DFT results

Q: What does r²SCAN give for MnPt6Sn intermetallic [P4/mmm]?
A: The ⟨q_Bader⟩(Mn) is 1.13 e, the ⟨q_Bader⟩(Pt) is -0.39 e and the ⟨q_Bader⟩(Sn) is 1.24 e.

Q: What does r²SCAN give for YMg2Pt3 intermetallic [P4/mmm]?
A: The absorptive part of the interband relative permittivity at 0.5 eV is 79, the absorptive part of the interband relative permittivity at 0.75 eV is 35, the absorptive part of the interband relative permittivity at 1 eV is 23, the absorptive part of the interband relative permittivity at 1.25 eV is 22, the absorptive part of the interband relative permittivity at 1.5 eV is 21 and the absorptive part of the interband relative permittivity at 2 eV is 13.

Task: estimate the r²SCAN shifted to the HSE06 gap with spin–orbit coupling result for AgBi3O2(PO4)2 [P1].
Answer: n(0) 2.06, electronic contribution to the dielectric constant 4.25, real part of the complex refractive index at 589 nm 2.13, birefringence Δn at long wavelengths 0.065, birefringence value (Δn) at λ = 589 nm 0.080 and Abbe number V_d 22

Q: What does HSE give for the lanthanum nickel iodide LaNiI [P-3m1]?
A: The calculated smallest direct band-gap energy E_g,dir is 0.42 eV, the calculated energy gap including spin-orbit interaction is 0.33 eV and the calculated minimum vertical band gap in the presence of SOC is 0.43 eV.